First-principles data

HSE06@PBE run on α-quartz SiO2 [P3121], +3.6% uniaxial strain along [0001], other dimensions held finished: computed band gap = 7.56 eV; vs lab value: unstrained SiO2 (quartz, P3121): band gap = 9.0 eV (approximate)
LDA run on TiTaC₂ [P4/mmm, no. 123] finished: energy of formation = -0.87 eV/atom
PBEsol run on Pb₄TeS₃ [Pm3̄m, no. 221] (remark: doubtful) finished: highest zone-centre vibration of the computed cell = 125.4 cm⁻¹
PET-MAD-S 1.6 (machine-learned potential) run on w-BN [P6₃mc, no. 186] finished: elastic constant C44 = 316.3 GPa, Poisson's ratio (Hill average) = 0.116, Vickers hardness (empirical estimate) = 56.77 GPa, longitudinal speed of sound in a polycrystal = 15.73 km/s, transverse speed of sound in a polycrystal = 10.37 km/s, elastic Debye temperature = 1871 K; vs lab value: Knoop hardness = 3400 kgf/mm², or 33.34 GPa (wurtzite), longitudinal speed of sound = 16000 m/s, or 16 km/s (wurtzite, orientational average, inelastic X-ray scattering), transverse speed of sound = 11450 m/s (wurtzite, orientational average, inelastic X-ray scattering), Debye temperature = 1460 K (w-BN (wurtzite)); BN (cubic, F-43m): Poisson's ratio = 0.12 (polycrystal, 298 K)